Calculated properties

compound, space group, system, theory, mean lattice constant a (of the host's cell) [Å]
Mo (molybdenum), "Im3̄m, no. 229", "ordered alloy with niobium at a site fraction x = 1/16 on the molybdenum sublattice, neutral Mo15Nb cell of symmetry Pm-3m", PBEsol, 3.139